Simulation summary

Task: estimate the DFT (r2SCAN) result for a Cu2SiSe3(0001) slab (space group P31, no. 144) (remark: may be polar).
Answer: surface energy 0.47 J/m2

Q: What does DFT (r2SCAN) give for a cadmium aluminum oxide(11-23) slab (space group R-3m, no. 166)?
A: The surface energy is 0.66 J/m2.

Q: What does DFT (r2SCAN) give for the (11-26) surface of MgZrO3 (space group R3c)?
A: The surface energy is 1.78 J/m2.

Task: estimate the DFT (r2SCAN) result for a SnSr6O8(100) slab (space group Fm-3m, no. 225).
Answer: surface energy 0.61 J/m2

Q: What does DFT (r2SCAN) give for a GaGeVO5(100) slab (space group Pnma, no. 62)?
A: The surface energy is 0.75 J/m2.

Task: estimate the DFT (r2SCAN) result for the (001) surface of Mg2NiIn8 (space group P4/mmm) (no spin).
Answer: surface energy 0.43 J/m2

Task: estimate the DFT (r2SCAN) result for a W3Ti(110) slab (space group Fm-3m, no. 225).
Answer: surface energy 3.04 J/m2

Task: estimate the DFT (r2SCAN) result for an In2SrBa2O6(11-1) slab (space group C2/c, no. 15) (remark: may be polar).
Answer: surface energy 1.03 J/m2

Q: What does DFT (r2SCAN) give for the (130) surface of Mn2FeN3 (space group C2/c)?
A: The surface energy is 1.16 J/m2.

Task: estimate the DFT (r2SCAN) result for the (100) surface of ThSiSeS3 (space group C2).
Answer: surface energy 0.29 J/m2

Q: What does DFT (r2SCAN) give for a Co4WZr(331) slab (space group F-43m, no. 216)?
A: The surface energy is 2.71 J/m2.

Q: What does r2SCAN+rVV10 give for a CdLi4Te3(311) slab (space group C2221, no. 20)?
A: The surface energy is 0.37 J/m2.

Task: estimate the DFT (r2SCAN) result for a V26Zr(211) slab (space group Im-3m, no. 229).
Answer: surface energy 2.61 J/m2

Task: estimate the DFT (r2SCAN) result for a Bi8La10O27(001) slab (space group P1, no. 1).
Answer: surface energy 0.31 J/m2

Q: What does DFT (r2SCAN) give for a Zn4TiZr(211) slab (space group F-43m, no. 216)?
A: The surface energy is 1.76 J/m2.

Q: What does DFT (r2SCAN) give for a MnMgO4(012) slab (space group P-1, no. 2)?
A: The surface energy is 0.55 J/m2.